TaRu [Imma] was studied in PET-OMat-S (machine-learned potential), where its ΔHf equals -0.24 eV/atom.
Within r2SCAN+D3(BJ), In₂Si₄O₁₁ [P1̄] is found to have a ΔHf of -2.51 eV/atom.